| Compound | Case | Method | Average Te–F bond length [Å] | Mean Te–OH bond distance [Å] | nHB donated to outer-shell waters | no. of H-bonds accepted from outer H₂O |
|---|---|---|---|---|---|---|
| aqueous [TeF3(OH)2]⁻ ion | square-pyramidal coordination, total spin zero | B3LYP-D4/C-PCM with 12 explicit outer waters | 2.149 | 1.965 | 2 | 7 |